DFT results

Within transition-state theory on r2SCAN+rVV10, C6H6 adsorbed on a-Si3N4 with 4.3 NH2/nm² and 4.3 NH/nm² (1.16 nm² cell) (remark: not checked against measurements; one patch of a glass that a learned potential made; the slab has a lower form) is found to have an Arrhenius activation energy of molecular desorption at 250 °C of 0.42 eV, a base-10 logarithm of the Arrhenius A factor for non-dissociative desorption in s⁻¹ at 250 °C of 15.0, a log10 k_des (k_des in s⁻¹) for desorption of the intact molecule at 150 °C of 10.0, a log10 k_des (k_des in s⁻¹) for desorption of the intact molecule at 250 °C of 10.9, a log10 k_des (k_des in s⁻¹) for desorption of the intact molecule at 350 °C of 11.6 and a log10 k_des (k_des in s⁻¹) for desorption of the intact molecule at 450 °C of 12.0.
Within transition-state theory on ωB97M-V//r2SCAN+rVV10, H2 adsorbed on methylated amorphous SiO2 (a model of SiOCH), with 2.8 Si-CH3 and 1.4 OH per nm², carrying the product of O-H* + WF6 → O-WF5* + HF (1.45 nm² cell) (remark: not checked against measurements; one patch of a glass that a learned potential made; the slab may have a lower form) is found to have an Arrhenius activation energy of molecular desorption at 250 °C of 0.01 eV, a log10 k_des (k_des in s⁻¹) for desorption of the intact molecule at 150 °C of 12.3, a log10 k_des (k_des in s⁻¹) for desorption of the intact molecule at 250 °C of 12.3, a log10 k_des (k_des in s⁻¹) for desorption of the intact molecule at 350 °C of 12.3 and a log10 k_des (k_des in s⁻¹) for desorption of the intact molecule at 450 °C of 12.3.
H2O adsorbed on a full inhibitor layer of hexamethyldisilazane (bound by SiMe3(NHSiMe3) + H* → SiC3H9* + SiC3H11N; 2.5 per nm²) on amorphous HfO2 with 6.7 OH per 100 Å² of surface (1.19 nm² cell) was studied in transition-state theory on r2SCAN+rVV10 (remark: this method missed its lab check on layers' densities and losses; one patch of a glass that a learned potential made), where its Arrhenius activation energy of molecular desorption at 250 °C equals 0.91 eV, its base-10 logarithm of the Arrhenius A factor for non-dissociative desorption in s⁻¹ at 250 °C equals 16.5, its log10 k_des (k_des in s⁻¹) for desorption of the intact molecule at 150 °C equals 5.7, its log10 k_des (k_des in s⁻¹) for desorption of the intact molecule at 250 °C equals 7.8, its log10 k_des (k_des in s⁻¹) for desorption of the intact molecule at 350 °C equals 9.2 and its log10 k_des (k_des in s⁻¹) for desorption of the intact molecule at 450 °C equals 10.2.
(diisopropylamino)silane adsorbed on pristine Ru(0001) (1.01 nm² cell) was studied in transition-state theory on r2SCAN+rVV10 (remark: a lower, reacted state exists), where its Arrhenius activation energy of molecular desorption at 250 °C equals 1.07 eV, its base-10 logarithm of the Arrhenius A factor for non-dissociative desorption in s⁻¹ at 250 °C equals 18.0, its log10 k_des (k_des in s⁻¹) for desorption of the intact molecule at 150 °C equals 5.3, its log10 k_des (k_des in s⁻¹) for desorption of the intact molecule at 250 °C equals 7.7, its log10 k_des (k_des in s⁻¹) for desorption of the intact molecule at 350 °C equals 9.4 and its log10 k_des (k_des in s⁻¹) for desorption of the intact molecule at 450 °C equals 10.5.
Bis(cyclopentadienyl)ruthenium adsorbed on a full inhibitor layer of aniline (bound by aniline → C6H6N* + ½ H2; 4.5 per nm²), less one molecule per cell, on bare (100) face of TiN (1.78 nm² cell) was studied in transition-state theory on r2SCAN+rVV10 (remark: not checked against measurements; with estimated vibrations), where its Arrhenius activation energy of molecular desorption at 250 °C equals 1.24 eV, its base-10 logarithm of the Arrhenius A factor for non-dissociative desorption in s⁻¹ at 250 °C equals 16.3, its log10 k_des (k_des in s⁻¹) for desorption of the intact molecule at 150 °C equals 1.5, its log10 k_des (k_des in s⁻¹) for desorption of the intact molecule at 250 °C equals 4.3 and its log10 k_des (k_des in s⁻¹) for desorption of the intact molecule at 350 °C equals 6.2.
MoCl5 adsorbed on a full inhibitor layer of butanoic acid (bound by nPrCOOH → C4H7O* + O* + ½ H2; 4.0 per nm²), less one molecule per cell, on bare W(110) (1.48 nm² cell) was studied in transition-state theory on r2SCAN+rVV10 (remark: not checked against measurements; with estimated vibrations), where its Arrhenius activation energy of molecular desorption at 400 °C equals 3.43 eV, its base-10 logarithm of the Arrhenius A factor for non-dissociative desorption in s⁻¹ at 400 °C equals 18.7, its log10 k_des (k_des in s⁻¹) for desorption of the intact molecule at 250 °C equals -14.4, its log10 k_des (k_des in s⁻¹) for desorption of the intact molecule at 400 °C equals -7.0 and its log10 k_des (k_des in s⁻¹) for desorption of the intact molecule at 550 °C equals -2.3.
Within transition-state theory on HSE06-D3(BJ)//r2SCAN+rVV10, H2 adsorbed on amorphous Al2O3 with 7.2 OH per nm², carrying the product of O-H* + RuO4 → O-RuO3(OH)* (1.11 nm² cell) (remark: not checked against measurements; its electronic state is in doubt; one patch of a glass that a learned potential made; the slab has a lower form) is found to have an Arrhenius activation energy of molecular desorption at 250 °C of 0.04 eV, a log10 k_des (k_des in s⁻¹) for desorption of the intact molecule at 150 °C of 12.5, a log10 k_des (k_des in s⁻¹) for desorption of the intact molecule at 250 °C of 12.6, a log10 k_des (k_des in s⁻¹) for desorption of the intact molecule at 350 °C of 12.7 and a log10 k_des (k_des in s⁻¹) for desorption of the intact molecule at 450 °C of 12.7.